Computed values

* Cu2Sb-type MnAlGe (P4/nmm), (100) surface, 9.7 Å film: vdW-DF2 (remark: doubtful: it includes the strain energy of another functional's geometry) surface energy σ 0.9 J/m^2